Computed values

* ScCuP2 (P4/nmm): DFT (r2SCAN) interband part of Im ε(ω) at a photon energy of 3 eV 15, interband part of Im ε(ω) at a photon energy of 5 eV 7.9
* RbMnBrCl2 (R-3m): r2SCAN+U+rVV10 average volume of rubidium atoms by Bader partitioning 29.7 Å3, average volume of manganese atoms by Bader partitioning 11.1 Å3, average volume of bromine atoms by Bader partitioning 35.3 Å3, average volume of chlorine atoms by Bader partitioning 32.1 Å3